First-principles data

When the aqueous acid etch step on an oxidized Hf nitride surface (cluster Hf(OH)3-NH2, Hf-N bond hydrolyzed with H3O⁺) (with 3 extra water molecules treated explicitly, 1 mol L⁻¹ etchant, via hydrolysis) is calculated with B3LYP-D4/C-PCM (remark: this method missed its lab check; the metal has fewer neighbors than in many solids, so may react far more easily than its film; the metal may hold too few waters; ωB97M-V's barriers on metals are below measured ones), the Gibbs energy change at 25 °C on going from the structure at the foot of the ωB97M-V barrier to the one at its top is 59.2 kJ/mol. When the aqueous cleavage of the Si-O bond of Si(OH)-O at a corner of the cage Si4O6, whose other corners bear H (a cluster model of SiO2) by water (helped by H3PO4) (plus 3 explicit H2O, etchant conc. 1 M, proceeding associatively) is calculated with B3LYP-D4/C-PCM (remark: this method missed its lab check), the Gibbs energy change at 25 °C on going from the structure at the foot of the ωB97M-V barrier to the one at its top is 41.9 kJ/mol. We ran B3LYP-D4/C-PCM on the aqueous oxidation of the Si-Si bond of SiF3-SiH2PH2 (a cluster model of phosphorus-doped silicon) by HO2⁻ (3 additional explicit water molecules, 1 M etchant, stepwise oxidation) (remark: this method missed its lab check) and found that its Gibbs energy change at 25 °C on going from the structure at the foot of the ωB97M-V barrier to the one at its top is 22.8 kJ/mol. We ran B3LYP-D4/C-PCM on the aqueous cleavage of the Hf-O bond of Hf(OH)3-OHf(OH)3 (a cluster model of HfO2) by water (4 further explicit waters, in pure water, hydrolysis) (remark: this method missed its lab check; the metal has fewer neighbors than in many solids, so may react far more easily than its film; the metal may hold too few waters; ωB97M-V's barriers on metals are below measured ones; forms with a further bridge, which can be much lower, were left out) and found that its Gibbs energy change at 25 °C on going from the structure at the foot of the ωB97M-V barrier to the one at its top is 65.4 kJ/mol. When the aqueous cleavage of the Ge-Ge bond of GeH(GeH3)2-GeH3 (a cluster model of germanium) by HF with H3O⁺ (3 further explicit waters, etchant at 1 mol/L, its parts already together, dissociative path) is calculated with B3LYP-D4/C-PCM (remark: this method missed its lab check; ωB97M-V's barriers for Ge and SiGe are far above those from measured etch rates), the Gibbs energy change at 25 °C on going from the structure at the foot of the ωB97M-V barrier to the one at its top is 173.3 kJ/mol. When Si–F bond cleavage in Si(OH)3-F by H2O in aqueous solution (associative mechanism, in pure water, 2 extra water molecules treated explicitly) is calculated with B3LYP-D4/C-PCM (remark: this method missed its lab check), the Gibbs energy change at 25 °C on going from the structure at the foot of the ωB97M-V barrier to the one at its top is 75.1 kJ/mol. We ran B3LYP-D4/C-PCM on Ga-N bond breaking by F⁻(aq) in GaN modeled as a Ga(OH)F(H2O)-NHGa(OH)2(H2O) cluster (plus 3 explicit H2O, etchant conc. 1 M, route beginning with attachment of the incoming group to the metal) (remark: this method missed its lab check; the metal has fewer neighbors than in many solids, so may react far more easily than its film; the metal may hold too few waters; ωB97M-V's barriers on metals are below measured ones; forms with a further bridge, which can be much lower, were left out) and found that its Gibbs energy change at 25 °C on going from the structure at the foot of the ωB97M-V barrier to the one at its top is 54.6 kJ/mol. When the aqueous cleavage of the Si-Si bond of SiH2-SiH2 in the ring SiH2(SiH2)5 (a cluster model of amorphous silicon) by HF2⁻ (3 further explicit waters, etchant at 1 mol/L, associative path) is calculated with B3LYP-D4/C-PCM (remark: this method missed its lab check), the Gibbs energy change at 25 °C on going from the structure at the foot of the ωB97M-V barrier to the one at its top is 120.0 kJ/mol. When H2F3⁻-mediated Si–N bond breaking in the Si(NHSiH3)(OH)2-NHSiH3 cluster model of silicon nitride in water (plus 3 explicit H2O, etchant conc. 1 M, proceeding associatively) is calculated with B3LYP-D4/C-PCM (remark: this method missed its lab check; ωB97M-V's Si-N barriers are far below those from measured etch rates), the Gibbs energy change at 25 °C on going from the structure at the foot of the ωB97M-V barrier to the one at its top is 53.1 kJ/mol. We ran B3LYP-D4/C-PCM on the aqueous reaction in which the HO2⁻ anion oxidizes the silicon–germanium bond of the SiGe model cluster Si(OH)3-Ge(SiH3)3 (3 additional explicit water molecules, 1 M etchant, stepwise oxidation) (remark: this method missed its lab check; another path, with a much lower barrier, may be taken instead; ωB97M-V's barriers for Ge and SiGe are far above those from measured etch rates) and found that its Gibbs energy change at 25 °C on going from the structure at the foot of the ωB97M-V barrier to the one at its top is 31.5 kJ/mol. We ran B3LYP-D4/C-PCM on the aqueous cleavage of the W-N bond of WO2(OH)-NHWO2OH (a cluster model of the oxidised surface of a nitride of W) by OH⁻ (3 further explicit waters, etchant at 1 mol/L, hydrolysis) (remark: this method missed its lab check; the metal has fewer neighbors than in many solids, so may react far more easily than its film; the metal may hold too few waters; ωB97M-V's barriers on metals are below measured ones; forms with a further bridge, which can be much lower, were left out) and found that its Gibbs energy change at 25 °C on going from the structure at the foot of the ωB97M-V barrier to the one at its top is 5.8 kJ/mol. We ran B3LYP-D4/C-PCM on F⁻-mediated scission of the Si-Si σ bond in Si(OH)3-Si(OH)3 in water (cluster model of silicon) (plus 3 explicit H2O, etchant conc. 1 M, proceeding associatively) (remark: this method missed its lab check) and found that its Gibbs energy change at 25 °C on going from the structure at the foot of the ωB97M-V barrier to the one at its top is 85.1 kJ/mol. We ran B3LYP-D4/C-PCM on Ga–P bond oxidation in Ga(OH)2(H2O)-PH2 (GaP cluster model) by aqueous H2O2 (6 additional explicit water molecules, 1 M etchant, stepwise oxidation) (remark: this method missed its lab check; the metal has fewer neighbors than in many solids, so may react far more easily than its film; the metal may hold too few waters; ωB97M-V's barriers on metals are below measured ones) and found that its Gibbs energy change at 25 °C on going from the structure at the foot of the ωB97M-V barrier to the one at its top is 74.2 kJ/mol. We ran B3LYP-D4/C-PCM on OH⁻-mediated Si–N bond breaking in the SiF3-NHSiF3 cluster model of silicon nitride in water (plus 3 explicit H2O, etchant conc. 1 M, proceeding associatively) (remark: this method missed its lab check; ωB97M-V's Si-N barriers are far below those from measured etch rates) and found that its Gibbs energy change at 25 °C on going from the structure at the foot of the ωB97M-V barrier to the one at its top is 82.2 kJ/mol. We ran B3LYP-D4/C-PCM on the cleavage of the Si–O bond in the Ga silicate model cluster SiF3-OGa(OH)2(H2O) by aqueous HF in the presence of H3O⁺ (3 extra explicit H2O, [preassociated etchant] = 1 M, associative mechanism) (remark: this method missed its lab check; the metal has fewer neighbors than in many solids, so may react far more easily than its film; the metal may hold too few waters; forms with a further bridge, which can be much lower, were left out) and found that its Gibbs energy change at 25 °C on going from the structure at the foot of the ωB97M-V barrier to the one at its top is 39.9 kJ/mol. When OH⁻-induced rupture of the Ge–Ge bond in the model germanium cluster GeH(GeH3)2-GeH3 in water with N(CH3)4⁺ present (microsolvated by 3 additional H2O, c(preassociated etchant) = 1 mol/L, direct path without an adduct) is calculated with B3LYP-D4/C-PCM (remark: this method missed its lab check; ωB97M-V's barriers for Ge and SiGe are far above those from measured etch rates), the Gibbs energy change at 25 °C on going from the structure at the foot of the ωB97M-V barrier to the one at its top is 107.1 kJ/mol. When the aqueous cleavage of the Si-Ge bond of Si(OSiH3)2(GeH3)-GeH3 (a cluster model of SiGe under its native oxide) by F⁻ (3 further explicit waters, etchant at 1 mol/L, associative path) is calculated with B3LYP-D4/C-PCM (remark: this method missed its lab check; ωB97M-V's barriers for Ge and SiGe are far above those from measured etch rates), the Gibbs energy change at 25 °C on going from the structure at the foot of the ωB97M-V barrier to the one at its top is 65.8 kJ/mol. When Si–Ge bond scission in aqueous Si(OH)3-GeH3, a molecular model of SiGe, by H2O with the aid of H3PO4 (plus 3 explicit H2O, etchant conc. 1 M, proceeding associatively) is calculated with B3LYP-D4/C-PCM (remark: this method missed its lab check; ωB97M-V's barriers for Ge and SiGe are far above those from measured etch rates), the Gibbs energy change at 25 °C on going from the structure at the foot of the ωB97M-V barrier to the one at its top is 93.2 kJ/mol. We ran B3LYP-D4/C-PCM on the oxidation of the Si-Si bond in the silicon cluster model SiH(SiH3)F-SiH3 by aqueous H2O2/NH3 (3 extra explicit H2O, preassociated etchant at 1 mol/L, multistep oxidation) (remark: this method missed its lab check) and found that its Gibbs energy change at 25 °C on going from the structure at the foot of the ωB97M-V barrier to the one at its top is 33.7 kJ/mol. When hydrolytic cleavage of the aluminum–phosphorus bond of the AlP model compound Al(OH)2(H2O)-PH2 by H2O in an aqueous medium (hydrolysis in pure water, 3 additional explicit water molecules) is calculated with B3LYP-D4/C-PCM (remark: this method missed its lab check; the metal has fewer neighbors than in many solids, so may react far more easily than its film; the metal may hold too few waters; ωB97M-V's barriers on metals are below measured ones), the Gibbs energy change at 25 °C on going from the structure at the foot of the ωB97M-V barrier to the one at its top is 61.5 kJ/mol. When the aqueous cleavage of the Si-Br bond of Si(SiH3)3-Br (a cluster model of silicon after a halogen's etch) by HF (1 further explicit water, etchant at 1 mol/L, associative path) is calculated with B3LYP-D4/C-PCM (remark: this method missed its lab check), the Gibbs energy change at 25 °C on going from the structure at the foot of the ωB97M-V barrier to the one at its top is 48.7 kJ/mol. We ran B3LYP-D4/C-PCM on the aqueous cleavage of the Y-O bond of Y(OH)2(H2O)-OY(OH)2(H2O) (a cluster model of Y2O3) by acid hydrolysis with H3O⁺ (3 further explicit waters, etchant at 1 mol/L, hydrolysis) (remark: this method missed its lab check; the metal has fewer neighbors than in many solids, so may react far more easily than its film; the metal may hold too few waters; ωB97M-V's barriers on metals are below measured ones; forms with a further bridge, which can be much lower, were left out) and found that its Gibbs energy change at 25 °C on going from the structure at the foot of the ωB97M-V barrier to the one at its top is 36.6 kJ/mol. We ran B3LYP-D4/C-PCM on the aqueous cleavage of the Zr-O bond of Zr(OH)3-OZr(OH)3 (a cluster model of ZrO2) by H3PO4 (1 further explicit water, etchant at 1 mol/L, a path on which the metal first binds the new group) (remark: this method missed its lab check; the metal has fewer neighbors than in many solids, so may react far more easily than its film; the metal may hold too few waters; ωB97M-V's barriers on metals are below measured ones; forms with a further bridge, which can be much lower, were left out) and found that its Gibbs energy change at 25 °C on going from the structure at the foot of the ωB97M-V barrier to the one at its top is 48.9 kJ/mol. We ran B3LYP-D4/C-PCM on the aqueous cleavage of the Si-O bond of Si(OH)3-OH by acetic acid (plus 3 explicit H2O, etchant conc. 1 M, proceeding associatively) (remark: this method missed its lab check; rough, as its top isn't a saddle) and found that its Gibbs energy change at 25 °C on going from the structure at the foot of the ωB97M-V barrier to the one at its top is 56.9 kJ/mol. We ran B3LYP-D4/C-PCM on aqueous cleavage of the Si-O bond in SiH3-OH by H2O with help from H3PO4 (plus 3 explicit H2O, etchant conc. 1 M, proceeding associatively) (remark: this method missed its lab check) and found that its Gibbs energy change at 25 °C on going from the structure at the foot of the ωB97M-V barrier to the one at its top is 56.7 kJ/mol. When the aqueous cleavage of the Si-C bond of SiF3-CH2SiH3 (a cluster model of SiC or SiCO) by F⁻ with NH4⁺ (3 extra explicit H2O, [preassociated etchant] = 1 M, associative mechanism) is calculated with B3LYP-D4/C-PCM (remark: this method missed its lab check), the Gibbs energy change at 25 °C on going from the structure at the foot of the ωB97M-V barrier to the one at its top is 138.9 kJ/mol. When the aqueous cleavage of the Si-O bond of Si(OH)2-O in the ring Si(OH)2O(SiH2O)2 (a cluster model of strained SiO2) by HO2⁻ (keeping its O-O bond) (3 further explicit waters, etchant at 1 mol/L, associative path) is calculated with B3LYP-D4/C-PCM (remark: this method missed its lab check), the Gibbs energy change at 25 °C on going from the structure at the foot of the ωB97M-V barrier to the one at its top is 62.0 kJ/mol. We ran B3LYP-D4/C-PCM on the aqueous reaction Si(NH2)2F-N(SiH3)2 + H3PO4 + H3O⁺ (Si–N cleavage, silicon nitride cluster model) (3 extra explicit H2O, [preassociated etchant] = 1 M, associative mechanism) (remark: this method missed its lab check; probably overstates the barrier, as another protonated group would leave first; ωB97M-V's Si-N barriers are far below those from measured etch rates) and found that its Gibbs energy change at 25 °C on going from the structure at the foot of the ωB97M-V barrier to the one at its top is 28.7 kJ/mol. We ran B3LYP-D4/C-PCM on the oxidation of the Si-Si bond in the silicon cluster model SiH2(OH)-SiH3 by aqueous H2O2/HF (3 extra explicit H2O, preassociated etchant at 1 mol/L, multistep oxidation) (remark: this method missed its lab check) and found that its Gibbs energy change at 25 °C on going from the structure at the foot of the ωB97M-V barrier to the one at its top is 89.9 kJ/mol. We ran B3LYP-D4/C-PCM on the hydrolytic scission of the Si–O linkage of Si(NH2)2(OH)-OSiH3, a molecular model of silicon oxynitride, facilitated by NH3 in aqueous medium (plus 3 explicit H2O, etchant conc. 1 M, proceeding associatively) (remark: this method missed its lab check; probably overstates the barrier, as another protonated group would leave first) and found that its Gibbs energy change at 25 °C on going from the structure at the foot of the ωB97M-V barrier to the one at its top is 85.9 kJ/mol. We ran B3LYP-D4/C-PCM on the aqueous cleavage of the Si-N bond of SiF3-N(CH3)SiH3 (a cluster model of SiCN) by OH⁻ (3 further explicit waters, etchant at 1 mol/L, associative path) (remark: this method missed its lab check; ωB97M-V's Si-N barriers are far below those from measured etch rates) and found that its Gibbs energy change at 25 °C on going from the structure at the foot of the ωB97M-V barrier to the one at its top is 42.7 kJ/mol. We ran B3LYP-D4/C-PCM on the aqueous oxidation of the Ge-Ge bond of GeH(GeH3)(OH)-GeH3 (a cluster model of germanium) by H2O2 with F⁻ (3 further explicit waters, etchant at 1 mol/L, its parts already together, one-step oxidation) (remark: this method missed its lab check; ωB97M-V's barriers for Ge and SiGe are far above those from measured etch rates) and found that its Gibbs energy change at 25 °C on going from the structure at the foot of the ωB97M-V barrier to the one at its top is 128.8 kJ/mol.